DFT results

r2SCAN run on HoFeC2 (space group Amm2) finished: Ho 5d PDOS per atom integrated over occupied states = 2.0, occupied Ho 5d band center relative to the Fermi level = -3.95 eV, Fe 3d PDOS per atom integrated over occupied states = 6.6, occupied Fe 3d band center relative to the Fermi level = -2.68 eV, C 2p PDOS per atom integrated over occupied states = 3.3, occupied C 2p band center relative to the Fermi level = -5.21 eV
r2SCAN+rVV10 run on C4H3KN2O2S (space group P2/c) finished: K 3p PDOS per atom integrated over occupied states = 6.0, occupied K 3p band center relative to the valence band maximum = -12.39 eV, C 2p PDOS per atom integrated over occupied states = 2.3, occupied C 2p band center relative to the valence band maximum = -6.08 eV, O 2p PDOS per atom integrated over occupied states = 4.7, occupied O 2p band center relative to the valence band maximum = -3.62 eV
r2SCAN+U run on Fe2Ti3Nb(PO4)6 (space group P1) finished: Fe 3d PDOS per atom integrated over occupied states = 6.2, occupied Fe 3d band center relative to the valence band maximum = -4.49 eV, Ti 3d PDOS per atom integrated over occupied states = 2.0, occupied Ti 3d band center relative to the valence band maximum = -4.72 eV, Nb 4d PDOS per atom integrated over occupied states = 2.8, occupied Nb 4d band center relative to the valence band maximum = -5.76 eV
r2SCAN run on MoPd6Cu (space group P4/mmm) finished: Mo 4d PDOS per atom integrated over occupied states = 5.0, occupied Mo 4d band center relative to the Fermi level = -3.18 eV, Pd 4d PDOS per atom integrated over occupied states = 9.3, occupied Pd 4d band center relative to the Fermi level = -3.03 eV, Cu 3d PDOS per atom integrated over occupied states = 9.8, occupied Cu 3d band center relative to the Fermi level = -1.89 eV
r2SCAN run on Zr2Ni2Zn3 (space group C2/m) finished: Zr 4d PDOS per atom integrated over occupied states = 3.4, occupied Zr 4d band center relative to the Fermi level = -2.15 eV, Ni 3d PDOS per atom integrated over occupied states = 8.9, occupied Ni 3d band center relative to the Fermi level = -2.32 eV, Zn 3d PDOS per atom integrated over occupied states = 9.9, occupied Zn 3d band center relative to the Fermi level = -7.46 eV
r2SCAN run on SrPdGe2Si (space group I4mm) finished: Si 3p PDOS per atom integrated over occupied states = 2.9, occupied Si 3p band center relative to the Fermi level = -3.43 eV
r2SCAN run on Li3Ta3TeO12 (space group P1) finished: O 2p PDOS per atom integrated over occupied states = 5.0, occupied O 2p band center relative to the valence band maximum = -2.10 eV
r2SCAN run on Ba2Pd5As3 (space group Ibam) finished: As 4p PDOS per atom integrated over occupied states = 3.8, occupied As 4p band center relative to the Fermi level = -3.43 eV
r2SCAN+U run on Ba3MgNp2O9 (space group C2) finished: O 2p PDOS per atom integrated over occupied states = 4.9, occupied O 2p band center relative to the valence band maximum = -3.00 eV
r2SCAN run on Ag2P3O9 (space group P63/mcm) finished: Ag 4d PDOS per atom integrated over occupied states = 9.6, occupied Ag 4d band center relative to the Fermi level = -1.81 eV, P 3p PDOS per atom integrated over occupied states = 1.1, occupied P 3p band center relative to the Fermi level = -7.04 eV, O 2p PDOS per atom integrated over occupied states = 5.0, occupied O 2p band center relative to the Fermi level = -4.30 eV
r2SCAN run on Sc2Ir3Zn (space group P-3m1) finished: Sc 3d PDOS per atom integrated over occupied states = 1.9, occupied Sc 3d band center relative to the Fermi level = -2.80 eV, Ir 5d PDOS per atom integrated over occupied states = 8.2, occupied Ir 5d band center relative to the Fermi level = -2.61 eV, Zn 3d PDOS per atom integrated over occupied states = 10, occupied Zn 3d band center relative to the Fermi level = -6.91 eV
r2SCAN+rVV10 run on RbRuHCl6 (space group P-1) finished: Rb 4p PDOS per atom integrated over occupied states = 6.0, occupied Rb 4p band center relative to the valence band maximum = -9.65 eV, Ru 4d PDOS per atom integrated over occupied states = 6.3, occupied Ru 4d band center relative to the valence band maximum = -3.33 eV, H 1s PDOS per atom integrated over occupied states = 0.5, occupied H 1s band center relative to the valence band maximum = -6.95 eV